Crystal  Space group  Functional  V/N [Å³/atom]
PtNiSi2  Pmn21  DFT-PBEsol  13
TiGe  P6$_{3}$/mmc  DFT-r2SCAN  21